[harmonic transition-state theory on RPBE//rev-vdW-DF2] reaction Mo(PhEt)* + O* → Mo* + cyclo[C(CH2CH3)(O)CHCHCHCHCH]* on Mo(321), PhEt: ethylbenzene (remark: the saddle is only one stage's, and another may be higher; the barrier may be too low, as DFT didn't follow the whole path; DFT didn't follow the whole path): log10 of the forward reaction rate per site in s⁻¹ at unit coverages and 200 °C = -13.2, log10 of the forward reaction rate per site in s⁻¹ at unit coverages and 300 °C = -8.7, log10 of the forward reaction rate per site in s⁻¹ at unit coverages and 400 °C = -5.5, lg(k_rev/s⁻¹) at 300 °C, site-normalised, unit coverages = 4.4
[harmonic transition-state theory on rev-vdW-DF2] *CO2 → *CO + *O on Ru(10-15) predosed with oxygen to 8.9 atoms nm⁻², 1.35 nm² cell (remark: this method missed its lab check on clean surfaces' barriers; the barrier may be too high, as the path starts above the reactants' lowest state; the layer rearranges into a higher form than its reference, and a lower one may exist; the search may have missed a lower arrangement of the layer): log10(k_1/s⁻¹), forward step, T = 200 °C = 1.8, log10(k_1/s⁻¹), forward step, T = 300 °C = 3.5, log10(k_1/s⁻¹), forward step, T = 400 °C = 4.7, log10 of the reactive sticking coefficient at 300 °C, neglecting site blocking by the layer = -8.4